Task: estimate the r2SCAN-D4//ωB97X-D3(BJ) result for the gas-phase reaction Mo(MeCp)(CO)2(NO) + SiH(OSiH3)3 → MoH(CO)2(NO) + Si(OSiH3)3(cyclo[C(CH3)CHCHCHCH]) (second reactant: a molecular model of a hydride; surface modeled: silica) (remark: not checked against measurements; the saddle lies below the separated products).
Answer: Δ‡H at 298 K (singlet PES, referenced to separated reactants) 211.8 kJ/mol

Q: What does r2SCAN-D4//ωB97X-D3(BJ) give for the gas-phase proton-transfer reaction GeCl₂(OCH₃)₂ + CH₃OH → GeCl(OCH₃)₃ + HCl (remark: the same calculation in ωB97M-V missed its lab check on activation energies)?
A: The Δ‡H at 298 K (singlet PES, referenced to separated reactants) is 40.6 kJ/mol.

Q: What does ωB97M-V//ωB97X-D3(BJ) give for the gas-phase silylation Ni(tmeda)Cl2 + SiH4 → Ni(tmeda)(SiH3)Cl + HCl (tmeda: tetramethylethylenediamine) (remark: not checked against measurements)?
A: The Δ‡H at 298 K (singlet PES, referenced to separated reactants) is 155.2 kJ/mol.

Task: estimate the ωB97M-V//ωB97X-D3(BJ) result for the gas-phase oxidative addition Ir(MeCp) + H2S → IrH(MeCp)(SH) (remark: this method missed its lab check on activation energies; strong spin-orbit coupling is left out).
Answer: Δ‡H at 298 K (singlet PES, referenced to separated reactants) -121.3 kJ/mol

Task: estimate the PBE0-D3(BJ)//ωB97X-D3(BJ) result for the protolytic cleavage of a ligand from MoBr₄ by (CH₃)₂NNH₂ yielding Mo(CH₃N(CH₃)NH)Br₃ and HBr in the gas phase (remark: the same calculation in ωB97M-V missed its lab check on activation energies; the saddle lies below the separated products).
Answer: 298 K activation enthalpy for the triplet channel measured from the separated-reactant asymptote -18.7 kJ/mol

Q: What does ωB97M-V//ωB97X-D3(BJ) give for the gas-phase proton-transfer reaction TiCl₃I + HI → TiCl₂I₂ + HCl (remark: this method missed its lab check on activation energies)?
A: The Δ‡H at 298 K (singlet PES, referenced to separated reactants) is 72.3 kJ/mol.

Q: What does CCSD(T)//ωB97X-D3(BJ) give for the gas-phase protolysis WCl4F + HF → WCl3F2 + HCl (remark: the same calculation in ωB97M-V missed its lab check on activation energies; strong spin-orbit coupling is left out; its basis overbinds saddles with such heavy atoms, so the barrier is probably too low)?
A: The Δ‡H at 298 K (doublet PES, referenced to separated reactants) is 3.2 kJ/mol.

Q: What does PW6B95-D3(BJ)//ωB97X-D3(BJ) give for the gas-phase reaction Ti(CH₃CH(CH₃)O)4 + HI → Ti(CH₃CH(CH₃)O)3I + CH₃CH(CH₃)OH (remark: the same calculation in ωB97M-V missed its lab check on activation energies; the saddle lies below the separated products)?
A: The Δ‡H at 298 K (singlet PES, referenced to separated reactants) is -28.9 kJ/mol.

Q: What does PW6B95-D3(BJ)//ωB97X-D3(BJ) give for the gas-phase protolysis NiCp2 + CH3C(O)OH → Ni(CH3C(O)O)Cp + CpH (remark: the same calculation in ωB97M-V missed its lab check on activation energies)?
A: The 298 K activation enthalpy for the triplet channel measured from the separated-reactant asymptote is 76.8 kJ/mol.

Task: estimate the ωB97M-V//ωB97X-D3(BJ) result for the gas-phase proton-transfer reaction Rh(CH₃O)F₅ + CH₃OH → Rh(CH₃O)₂F₄ + HF (remark: this method missed its lab check on activation energies; spin-contaminated; a ground state's spin is unsure).
Answer: transition-state enthalpy relative to the free reactants at 298 K for the quartet pathway -27.4 kJ/mol

Q: What does CCSD(T)//ωB97X-D3(BJ) give for the gas-phase proton-transfer reaction RuOF₃I + HI → RuOF₂I₂ + HF (remark: the same calculation in ωB97M-V missed its lab check on activation energies; its basis overbinds saddles with such heavy atoms, so the barrier is probably too low)?
A: The Δ‡H at 298 K (singlet PES, referenced to separated reactants) is 22.2 kJ/mol.

Q: What does PW6B95-D3(BJ)//ωB97X-D3(BJ) give for the gas-phase abstraction Ga(C2H5)3 + NH2 → Ga(CH3CH)(C2H5)2 + NH3 (remark: the same calculation in ωB97M-V missed its lab check on activation energies)?
A: The Δ‡H at 298 K (doublet PES, referenced to separated reactants) is -18.3 kJ/mol.